First-principles data

| Crystal | Symmetry | Case | Method | Energy to give off solid Hg [eV per Hg atom] | Weight loss as mercury in the first decomposition step [%] |
|---|---|---|---|---|---|
| Hg$_{8}$MnO | C2/m | species: Hg, start: crystal | r2SCAN | -0.03 | 95.8 |